DFT results

ScAuS2 (P3m1) / WC (remark: doubtful: it includes the strain energy of another functional's geometry) / total energy with respect to the R-3m structure: 115.8 meV atom⁻¹
Bi2Te3 (R3m) / rVV10 / total energy with respect to the R-3m structure: 16.82 meV atom⁻¹
AgAlO$_2$ (I-42d) / HSE (remark: doubtful: it includes the strain energy of another functional's geometry) / total energy with respect to the R-3m structure: 40.93 meV atom⁻¹
BSe (P63/mmc) / LDA (remark: doubtful: it includes the strain energy of another functional's geometry) / total energy with respect to the R-3m structure: 1137 meV atom⁻¹
AgAlS$_2$ (R3m) / r²SCAN / total energy with respect to the R-3m structure: 34.99 meV atom⁻¹
CaMgS$_2$ (P4/mmm) / RPA@r2SCAN (remark: doubtful: it includes the strain energy of another functional's geometry) / total energy with respect to the R-3m structure: 55.58 meV atom⁻¹
Mg$_2$SSe (P-4m2) / GGA-PBEsol / total energy with respect to the R-3m structure: 59.06 meV atom⁻¹
SrCaO$_2$ (I4$_1$/amd) / RPA@r2SCAN / total energy with respect to the R-3m structure: 9.54 meV atom⁻¹